IrTl<sub>2</sub>BiO<sub>8</sub> (Cmmm, no. 65) by hybrid DFT (HSE06) -> magnetic moment 0.17 μB/atom
Ta2CoIrGe2 (Pmc21), +2.4% biaxial strain in the (100) plane by DFT (LDA) (remark: doubtful: the average over energy may be far from the value at the Fermi level itself, and can even change the other way) -> density of states within about 0.4 eV of the Fermi level 0.461 states/eV per atom